a shorted capacitor of tetragonal (P4mm) BaTiO3 (001) between Al(001) electrodes, 16 cation planes thick, ending in TiO2 below and BaO above, fcc Al strained to fit the film, abrupt single-domain model, polarized away from the top interface; HSE06 band edges on the r2SCAN+rVV10 line-up (remark: this method missed its lab check; an electrode reconstructed; carriers spilled into the film in r2SCAN+rVV10, so barriers and fields reflect a pinned band edge, not the interface); n-type Schottky barrier with polarisation pointing away from the interface -0.02 eV; n-type SBH (polarization into the interface) 0.27 eV; hole SBH at the interface on the tail side of the polarization vector 3.34 eV; hole injection barrier at the electrode to which the polarization points 3.05 eV
gaseous RuH(PF3)⁻, triplet, anion of: hydrido(trifluorophosphine)ruthenium; ωB97M-V//ωB97X-D3(BJ) (remark: the singlet is spin-contaminated, so the true gap is probably about twice this); ΔE_elec(singlet − triplet) 0.35 eV
near-interface Sn_In plus H in an a-HfO₂/a-In₂O₃ stack, 6.6 Å into the amorphous In2O3 from interface 1; HSE06 (remark: one site in one model; not checked against measurements); passivation reaction energy referenced to H₂ molecules, with the Fermi level at mid-gap of amorphous In₂O₃ (negative = exothermic) -2.70 eV
Ag in the Σ = 5 (310) symmetric tilt boundary of fcc Rh, tilt axis [001], substituting for Rh, 4.38 solute atoms per nm²; LAK + Landauer transport (remark: the same calculation in r2SCAN missed its lab check on pure metals' clean boundaries; the solute changed the boundary's structure; may not be converged); excess specific resistance relative to the clean boundary 0.071 fΩ m²; Sharvin-corrected specific resistance 0.573 fΩ m²; average electron reflection coefficient 57.7 %; G/A (Landauer) 1.007 ×10¹⁵ S/m²